{"compound": "AlN(0001), with NH2 on three in four of the top Al atoms and NH3 on the rest", "system": "etch step *Al + *NH2 + HF(g) + HF(g) → *Al-F + HF(g) + NH3(g) (HF turning NH2 into NH3, with a second HF as the proton's relay), 1.00 nm² cell", "method": "rev-vdW-DF2//r2SCAN+rVV10", "remark": "not checked against measurements; includes a rearrangement after desorption; the polar slab has an unscreened field", "combined desorption energy of the two volatile products [eV]": -1.24}
{"compound": "a-SiO2 with Si-CH3 species at an areal density of 4.1 nm⁻²", "system": "etch step (*O)2Si(CH3)2 + HF(g) + NH3(g) → (*O)2SiF(CH3) + CH4(g) + NH3(g) (HF replacing CH3, with NH3 as the proton's relay), fourfold-coordinated Si, initially 1.64/1.65 Å from its O neighbors and 1.84/1.85 Å from its C neighbors, 1.84 Å bond dissociates, 1.45 nm² simulation cell", "method": "HSE06-D3(BJ)//r2SCAN+rVV10", "remark": "not checked against measurements; a better way to the gas may need less; may include the release of crowding strain; one patch of a glass that a learned potential made; one site of one small amorphous model", "combined desorption energy of the two volatile products [eV]": 0.42}
{"compound": "amorphous InGaZnO4 (6.9 OH/nm²)", "system": "etch step *Zn + *OH + HF(g) + H2O(g) → *Zn-F + H2O(g) + H2O(g) (HF turning OH into H2O, with H2O as the proton's relay, with its F going to Zn), 1.16 nm² slab cell", "method": "r2SCAN+rVV10", "remark": "not checked against measurements; a better way to the gas may need less; one patch of a glass that a learned potential made; the surface is metastable, as it has a lower form", "desorption energy (E_des) of both product molecules [eV]": 2.42}
{"compound": "hydroxylated monoclinic ZrO2(-111), with 4.5 bridging OH per nm²", "system": "etch step *Zr + *OH + HCl(g) + H2O(g) → *Zr-Cl + H2O(g) + H2O(g) (HCl turning OH into H2O, with H2O as the proton's relay), 1.33 nm² cell", "method": "r2SCAN+rVV10", "remark": "not checked against measurements; a better way to the gas may need less", "desorption energy (E_des) of both product molecules [eV]": 2.42}